Simulation summary

Formula	Symmetry	Case	Theory	Remark	⁷⁵As nuclear quadrupole coupling constant [MHz]
zinc-blende GaAs	F-43m	vacancy of Ga, charge -2, spin 1/2, about C3v symmetry, nucleus: As with 3 Ga at 2.45 to 2.46 Å, with the most spin	r2SCAN on HSE06 geometries	sensitive to the k-mesh; rough, as it's sensitive to the k-mesh	70.1